Calculated properties

- ZrNbN [P4/nmm]: r²SCAN volume 14.5 Å³ per atom
- AcAs [Fm-3m]: r2SCAN+rVV10 volume 33.0 Å³ per atom
- BaCaCd4 [P6/mmm]: r²SCAN volume 29.9 Å³ per atom
- SrCdBi<sub>2</sub> [I4/mmm]: r²SCAN volume 31.8 Å³ per atom
- tetragonal Cu2MgSiTe4 [No. 121]: HSEsol volume 27.2 Å³ per atom
- RbBiZnTe<sub>3</sub> [Cmcm]: r2SCAN+rVV10 volume 34.5 Å³ per atom
- NaSn<sub>3</sub> [Pm-3m]: r²SCAN volume 26.1 Å³ per atom
- Sc<sub>3</sub>GeAs<sub>2</sub> [Immm]: r²SCAN volume 20.7 Å³ per atom